Simulation summary

Q: What does MACE-MPA-0 (machine-learned potential) give for the (100) surface of FeB-type TiSi (Pnma) (6.5 Å film)?
A: The specific surface energy is 2.23 J/m^2.